First-principles data

Task: estimate the MACE-MPA-0 (machine-learned potential) result for Ta2Pt2SSe7 in Pm (remark: doubtful: it includes the strain energy of another functional's geometry).
Answer: formation enthalpy -0.53 eV per atom

Q: What does r2SCAN+D3(BJ) give for a sheet of TiPBr in P3m1 (1 layer) (remark: doubtful)?
A: The E_vac − E_CBM is 4.15 eV.